Simulation summary

We ran r2SCAN meta-GGA on TaNbCo3Cu (space group R3m) (+1.5% biaxial strain in the (0001) plane) and found that its theoretical E_g is 0.0 eV.
We ran r2SCAN+D3(BJ) on Ga4TeS3 (space group P3m1) ((0001) biaxial strain, ε = -1.5%) and found that its unit-cell parameter a is 3.655 angstrom, its density is 4.509 g/cm³, its average nearest-neighbour interatomic distance is 2.384 angstrom, its minimum distance from Ga to its nearest neighbors is 2.347 angstrom and its longest Ga bond length in the first coordination shell is 2.557 angstrom.
We ran DFT (PBEsol) on Ca4PbTe5 (space group I4/mmm) (at 2 GPa) and found that its theoretical E_g is 1.1 eV.
When SnGeSi4 (space group P3m1) is calculated with HSE06 hybrid DFT, the electron effective mass m* is 0.27 m0.
When Hf3SSe3Te2 (space group P3m1) is calculated with r2SCAN-L, the theoretical E_g is 0.0 eV.
We ran SCAN+rVV10 on Nb2ZnC (space group P6_3/mmc) ((10-10) biaxial strain, ε = +1%) and found that its electronic DOS in a window of about ±0.2 eV centered on the Fermi energy is 0.329 states/eV per atom.
We ran DFT (PBEsol) on Ca2SnTe2Se (space group C2/m) (remark: doubtful: it relaxed to a cell whose proportions differ from the given one's by over 8%) and found that its average volume per atom is 30 Å^3/atom.
When MgGeP2O8 (space group C2/m) is calculated with DFT-LDA (remark: doubtful: it includes the strain energy of another functional's geometry), the ΔE_f is -2.5 eV per atom.
When BeCdSnSiP4 (space group I-4) is calculated with PET-OMat-S (machine-learned potential), the average volume per atom is 21 Å^3/atom.
We ran r2SCAN meta-GGA on Ag4Pt2GaGe (space group P-6m2) (in the unit cell of Mg4Pt2GaGe) and found that its electronic DOS in a window of about ±0.2 eV centered on the Fermi energy is 0.400 states/eV per atom.
When ZrRu6P4 (space group P-6m2) is calculated with MS-B86bl, the electronic DOS in a window of about ±0.4 eV centered on the Fermi energy is 0.351 states/eV per atom.
We ran HSE06 hybrid DFT on WC-type vanadium(III) nitride and found that its theoretical E_g is 0.0 eV. Experimentally, VN (NaCl type, Fm-3m) has a band gap of 0 eV (a metal, no gap).
We ran DFT (PBEsol) on PbSi7C2Ge6 (space group Imm2) (ε_[001] = -0.8%, uniaxial) and found that its average volume per atom is 18 Å^3/atom.
When CrCo2 (space group Immm) is calculated with AM05 (remark: doubtful: it includes the strain energy of another functional's geometry), the ΔE_f is 0.0 eV per atom.
When Hf3ZrCN3 (space group Pm-3m) (+1.6% (110) biaxial strain, out-of-plane dimension fixed) is calculated with DFT-LDA, the electronic DOS in a window of about ±0.2 eV centered on the Fermi energy is 0.286 states/eV per atom.
When HgSc2SeTe3 (space group P1) is calculated with DFT (PBEsol), the average volume per atom is 33 Å^3/atom.
When TaWSi2As2 (space group P4mm) is calculated with PET-OMAD-S (machine-learned potential), the bulk modulus B_0 is 167 GPa.
When Cu2Ga3 (space group P-3m1) (+2.25% uniaxial strain along [0001], other dimensions held) is calculated with HSE06 hybrid DFT, the electronic DOS in a window of about ±0.2 eV centered on the Fermi energy is 0.327 states/eV per atom, the E_strained − E_unstrained is 3.652 meV/atom and the applied uniaxial stress (σ > 0 for tension) is 3.365 GPa.
We ran r2SCAN+SOC on Ta5As2P3 (space group P-6m2) and found that its average volume per atom is 16 Å^3/atom.
When Li2CdSnBr6 (space group R3) (+1.5% (10-10) biaxial strain, out-of-plane dimension fixed) is calculated with DFT (PBEsol), the lowest Γ-point phonon frequency excluding acoustic modes (imaginary reported as negative) is 49.20 cm-1.
We ran r2SCAN+D3(BJ) on PoCl (space group C2/m) ((001) biaxial strain, ε = +2.25%) and found that its E_strained − E_unstrained is 5.366 meV/atom and its average in-plane stress (tensile positive) is 1.122 GPa.
When Ti4InMgC2 (space group P-6m2) is calculated with HSE06 hybrid DFT (remark: doubtful: it includes the strain energy of another functional's geometry), the ΔE_f is -0.7 eV per atom.
When Si3C (space group Pmn21) (-1% biaxial strain in the (100) plane) is calculated with DFT (PBEsol) (remark: doubtful), the electron-phonon mass enhancement parameter λ is 0.283 and the 300 K electron mean free path is 12.04 nm.
When MgSiF6 (magnesium fluosilicate) (space group Fm-3m) is calculated with optB88-vdW, the average volume per atom is 13 Å^3/atom.